* beta-N4Si3, Ti substitutional on Si adjacent to a B substitutional on Si, charge -1, Cs symmetry, local vibrational mode: the 3rd highest of 3, mostly of atoms other than the defect's B, in a phonon gap: RPBE at r2SCAN's lattice (remark: its lab check passed, but had no case like this; may lie within the host's longitudinal optical band) harmonic wavenumber 775 cm-1
* gaseous PHBr, name: bromohydridophosphorus: ωB97X-D3(BJ) harmonic wavenumber (mode 1 of 3 in ascending order) 440 cm-1, harmonic wavenumber (mode 2 of 3 in ascending order) 869 cm-1, harmonic wavenumber (mode 3 of 3 in ascending order) 2425 cm-1
* m-HfO2, Si substitutional on Hf adjacent to a Lu substitutional on Hf, charge -1, C1 symmetry, local vibrational mode: the highest of 2, mainly a stretch of O-Si: PBEsol at r2SCAN's lattice (remark: its lab check passed, but had no case like this) harmonic wavenumber 936 cm-1
* otherwise H-covered Ge(110), band of the Ge-H stretch of GeH bonded to three Ge (2 modes per cell) at the reacting site after the step SiH2Cl2(g) → SiHCl2* + H* (at two bonded surface atoms (bare Ge and bare Ge)), 1.4 nm² cell: rev-vdW-DF2 (remark: the product may have lower forms) harmonic wavenumber (intensity-weighted mean) 1971 cm-1
* OZn, Mg substitutional on Zn, charge 0, C3v symmetry, local vibrational mode: the highest of 2, 2-fold degenerate, in a phonon gap: RPBE at r2SCAN's lattice (remark: its lab check passed, but had no case like this) harmonic wavenumber 310 cm-1
* Si(100)-(2×1), with one H on each dimer atom, band of the rock of CH3 bonded to N (the 3rd highest in wavenumber of 3 such; 4 modes per cell) at the reacting site after the step Si-H* + HfCp(NMe2)3 → Si-Hf(C5H5)(NMe2)2* + HNMe2, 1.2 nm² cell: rev-vdW-DF2 (remark: the product may have lower forms) harmonic wavenumber (intensity-weighted mean) 1045 cm-1
* quartz (O2Si) (P3221), C substitutional on Si adjacent to an Al substitutional on Si, charge -1, C1 symmetry, local vibrational mode: the highest of 5, mainly a stretch of O-C: HSE06 at r2SCAN's lattice (remark: its lab check passed, but had no case like this; may lie within the host's longitudinal optical band) harmonic wavenumber 1301 cm-1
* α-Al2O3 (R-3c), vacancy on the Al sublattice adjacent to a C substitutional on Al, charge -3, C3 symmetry, local vibrational mode: the highest of 2, 2-fold degenerate: HSE06 at r2SCAN's lattice (remark: its lab check passed, but had no case like this) harmonic wavenumber 1188 cm-1